Compound	Space group	System	lab value	Method	Remark	Average electron effective mass [mₑ]
dilithium oxide	P42/mnm	-	-	MN15-L	-	0.59
fcc Ar	Fm-3m	at 3 GPa	Ar (solid, Fm-3m) at ambient pressure: electron mass = 0.45 m_e (from Wannier series of methyl iodide impurity, impurity absorption spectra)	rVV10	-	0.47
C18H18Br2N2O2	P-1	-	-	LDA	doubtful	2.56
POCl3	Pmn21	-	-	MVS	doubtful	1.97
LiAlSiGeO6	P2	-0.5% biaxial strain in the (010) plane	-	TASK	-	0.61
SrSnO3	Imma	+3.6% uniaxial strain along [010]	-	HSE06	-	0.31
calcite-type indium(III) borate	-	-2% uniaxial strain along [1-100]	-	GLLB-SC	-	0.46
C22H12S4	P-1	at 3 GPa	-	HSE06+D3	-	2.70